First-principles data

## *TiF₄ + *AlCl₂ → *AlCl₂F + *TiF₃ on Al-terminated Al₃Ti(110)
optB88-vdW//rev-vdW-DF2 results
remark: the same calculation in rev-vdW-DF2 missed its lab check
Ea relative to separately adsorbed reactants: 0.58 eV

## anatase O₂Ti (I4₁/amd), Mn on the Ti site (MnTi)
HSE results
remark: less sure for a partly filled d or f shell; the host's gap is unsure; this method missed its lab check
(+/0) level relative to the valence band maximum: 0.73 eV
(+/0) level's depth below the conduction band minimum: 2.95 eV
(0/-) level relative to the valence band maximum: 2.28 eV
(0/-) level's depth below the conduction band minimum: 1.40 eV

## a-In–Ga–Zn–O with cation ratio In:Ga:Zn = 1:1:4, O atom (bonded to 1 In, 1 Ga and 1 Zn; 3.54 Å from the defect) at an O vacancy holding one H (charge -1; as H on metal; the missing O was bonded to 1 Ga and 2 Zn; nearest metals Ga at 1.9 Å, Zn at 2.0 Å, Zn at 2.5 Å, Zn at 3.5 Å and Zn at 3.6 Å)
HSE06 on r2SCAN geometries results
remark: such values missed their lab check; a learned potential made the glass; metals trap two of the electrons, and in HSE06 such forms are almost never as stable as charge +1; includes a lasting rearrangement of the glass
¹⁷O quadrupolar coupling constant C_Q: 5.54 MHz

## O interstitial near the amorphous HfO₂/amorphous SiO₂ interface, 1.8 Å into the amorphous HfO2 from interface 2, bonded to 4 Hf at charge +2, bonded to 2 Hf + 1 Si at charge -2
TASK results
remark: one site in one model; includes a wider rearrangement of the stack; the defect moves or rebonds away from this site; not converged with the cell's size; its depth differs with its charge; the same calculation in HSE06 missed its lab check
(0/-2) charge transition level above the VBM of amorphous HfO₂: 0.89 eV

## Pt_6 cluster supported on a WSe₂ monolayer, most stable configuration found, no reaction with the surface
GGA-PBEsol results
remark: the same calculation in r2SCAN+rVV10 missed its lab check; the program warned about an electronic state
average adatom–adatom binding energy per atom of the cluster, isolated-adatom reference (positive = attractive): 1.13 eV
single-atom removal energy, referenced to an isolated adatom on the surface: 1.78 eV
formation energy per metal atom (reference: bulk metal): 2.11 eV
mean adsorption energy per atom relative to free atoms (positive = exothermic): 4.30 eV
E_4 + E_2 − EN (adsorbed clusters, N the total number of atoms): 2.81 eV
E_3 + E_3 − EN (adsorbed clusters, N the total number of atoms): 3.22 eV

## GaN, Fe on the Ga site (FeGa), most favourable atomic arrangement for each defect charge
DD-r2SCAN results
remark: not checked against measurements
(0/-) level relative to the valence band maximum: 3.12 eV
shift per unit pressure of the (0/-1) defect level measured from the valence band edge, ET − EV: 13 meV/GPa
pressure coefficient of the depth of the (0/-1) charge transition level below the conduction band edge: 25 meV/GPa
experimental value: GaN (wurtzite, P63mc): defect level below the conduction band = 0.7 eV (for Fe, deep acceptor)

## aqueous conversion of [TiOF3(OH)]²⁻ (distorted square pyramidal, singlet) to [TiF3(OH)3]²⁻ (octahedral, singlet), equation balanced using liquid H2O
LC-ωPBE-D3(BJ)/SMD//B3LYP-D4 with no outer waters results
remark: not checked against measurements
standard Gibbs free energy change at 25 °C: 27.4 kJ mol⁻¹

## a free-standing (001) film of 6 cation layers cut from polar orthorhombic (Pca21) ZrO2, polar axis c, at +1.5% biaxial strain, with 1 × (OH⁻ added on the positive face and H⁺ added on the negative face) per 27 Å² cell
HSE06 on r2SCAN+rVV10 geometries results
remark: not checked against measurements; sensitive to the arrangement of H; the k-mesh can miss a band edge
electron affinity χ of the positively poled surface, referenced to the bulk conduction band minimum: 2.03 eV
EA (bulk band edge, negative polar face): 1.77 eV

## Sc at the Σ3 (111)[11̄0] symmetric tilt grain boundary in bcc Mo, solute coverage of 1.45 nm⁻²
r²SCAN results
remark: this method missed its lab check
most negative segregation energy among the sites, from the most stable site in bulk Mo (negative = attractive): -0.45 eV

## Ta(NtBu)(NEt2)3 adsorbed on bare α-Al2O3(0001), adsorbed without dissociation, 0.73/nm²
HSE06-D3//r2SCAN+rVV10 results
remark: not checked against measurements; partly dissociated, with a bond stretched by over 18%
adsorption energy (negative if bound): -4.41 eV

## clean (100) surface of silicon with buckled dimers in a p(2×2) arrangement, one impact of a neutral 50 eV Ar atom, incident at 75° from the normal, on a line that passes 0.90 Å from Si at the top and 1.96 Å from Si 0.7 Å below the top, slab at 0 K
r2SCAN molecular dynamics results
remark: one trajectory, not a mean
kinetic energy of all atoms neither sputtered nor reflected at the end of the run (189 fs): 3.53 eV
increase in potential energy at the end of the 189 fs run: 6.83 eV
energy transferred to the surrounding solid, modelled by damping, over the full 189 fs trajectory: 1.58 eV

## polar Pca2₁ phase of Hf₀.₅Zr₀.₅O₂ with 12.5 cat.% B and compensating vacancies on 3.12% of O sites, stress-free, single Hf₁₄Zr₁₄B₄O₆₂ special quasirandom structure, collective polarization reversal through the nonpolar tetragonal intermediate
GGA-PBEsol results
remark: not checked against measurements; the tetragonal structure is no minimum here, so the path may pass by others
polarization switching barrier: 98.4 meV per formula unit
energy of the switched state referenced to the as-built state, dopants staying on the same sites: 12.6 meV per formula unit
half the switched polarization along c: 41.0 μC cm⁻²

## SiO₂ (amorphous, Si:OH = 6:1, model formula Si₃₆O₇₅H₆), one HCl molecule, lowest-energy interstitial site of one cell, centre 2.79 Å from the nearest pristine host atom, shortest contact with the host H···O 1.69 Å
r2SCAN+rVV10 results
remark: not checked against measurements; the glass is a bond-switching model
solution energy (relative to the free gas, negative if bound): -0.46 eV
E_sol(with ZPE) − E_sol(without ZPE): 0.06 eV

## gaseous Hf(NH2)2, name: diamidohafnium
ωB97X-D3(BJ) results
zero point energy (ZPE): 1.307 eV
ω_min (harmonic): 122 cm-1
highest harmonic frequency: 3658 cm-1

## O-precovered Ru(0001) (0.25 ML, hcp sites, 2×2), I atom (bonded to 3 Ru of the surface; one of 3 alike) of reacted SiI4 (split into ISi (on O and Ru) and 3 × I (on Ru)), adsorption density 0.99 nm⁻²
RPBE ΔSCF on r2SCAN+rVV10 geometries results
remark: its lab check passed, but had no case like this; other products may be lower
I 3d5/2 core-level binding energy relative to EF (calibrated against one experimental peak): 619.76 eV

## amorphous In-Ga-Zn oxide (In:Ga:Zn = 2:2:1), Zn atom (bonded to 5 O; 2.46 Å from the defect) at interstitial H (charge -1; as a hydroxyl; nearest metals Zn at 2.5 Å, Ga at 2.5 Å, In at 2.7 Å, Ga at 2.8 Å and Ga at 2.8 Å)
r²SCAN results
remark: not checked against measurements; a learned potential made the glass; metals trap two of the electrons, and in HSE06 such forms are almost never as stable as charge +1; without the cell's charged background, about 0.2 eV higher per unit of positive charge; with the core hole its sign may differ
initial-state zinc 1s core-electron binding energy minus its mean value in the film without defects: 0.26 eV
initial-state ΔBE(Zn 1s) vs. the same atom without the defect: -0.20 eV

## SnF(OH)₂⁻ (aq), trigonal-pyramidal coordination, total spin 0
B3LYP-D4/C-PCM with no outer waters results
highest harmonic frequency: 3794 cm-1

## the gas-phase reaction InMe2(OiPr) + HF → InMeF(OiPr) + CH4
transition-state theory on ωB97M(2)//PBE0-D3(BJ) results
remark: not checked against measurements; the barrier from the reactants' complex may be much higher
log10 of the reaction frequency per molecule (s⁻¹) in 100 Pa of co-reactant at 200 °C: -0.6
log10 of the reaction frequency per molecule (s⁻¹) in 100 Pa of co-reactant at 300 °C: 0.0
log10 of the reaction frequency per molecule (s⁻¹) in 100 Pa of co-reactant at 400 °C: 0.4

## process HF + Si(NH₂)₂(OSiH₃)(NHSiH₃) → SiH₃(NH₂) + SiF(NH₂)₂(OSiH₃) in the aqueous phase, solutes in molecular (undissociated) form, 1 M in pure water, implicit solvation only
DLPNO-CCSD(T)/CBS//B3LYP-D4 plus ωB97M-V/SMD solvation results
remark: checked against only a few measurements; the continuum hydrates HF too weakly
G(products) − G(reactants) at 25 °C: -79.5 kJ mol⁻¹

## gaseous Sn(OH)⁺, singlet, cation of: hydroxotin
ωB97X-D3(BJ) results
internuclear separation R(Sn–O): 1.860 Å

## Si substituting for Ti at the metastable form of the coincidence interface of C54 TiSi2(001) with N-terminated TiN(111), one antisite atom per 1.38 nm², matched at 7:19 surface cells, rotated by 4.2°, TiN strained by -3.1% and -3.6%, with a the shortest axis and c the longest
GGA-PBEsol results
remark: not checked against measurements; an idealized interface, with no sites tried inside the TiN; the clean interface may be only metastable
minimum segregation energy over all sites, relative to a substitutional site in bulk TiSi₂ (negative if bound): -2.37 eV

## one Fe atom on free-standing pristine monolayer 1H-MoTe2, at its deepest site
r2SCAN+rVV10 results
vertical distance from the sheet midplane: 0.00 Å
QB(Fe): 0.18 e
Hirshfeld spin moment of Fe: 2.00 μ_B
total magnetic moment: 2 μ_B
distance of closest approach between Fe and Mo atoms: 2.38 Å
distance of closest approach between Fe and Te atoms: 2.69 Å

## 3C-SiC crystal (F-43m) with 1.8×10²¹ arsenic atoms per cubic centimeter incorporated on 3.7% of its carbon sites, periodic neutral impurities, r2SCAN lattice of the undoped host, spin-orbit coupling neglected
LAK on r2SCAN geometries results
remark: the same calculation in HSE06 missed its lab check
computed shift in bandgap energy from the undoped to the doped crystal (host-like band edges): -0.342 eV

## rock salt-type Al₀.₇₅Sc₀.₂₅N:Y (8.33% of cations), fully relaxed Al₃₂Sc₁₂Y₄N₄₈ supercell, one special quasi-random structure
HSE06 on r2SCAN+rVV10 geometries results
remark: not checked against measurements
highest occupied level relative to that of the wurtzite phase, aligned at the anions: 1.06 eV
LUMO level relative to the wurtzite phase's LUMO, aligned at the anions: -1.10 eV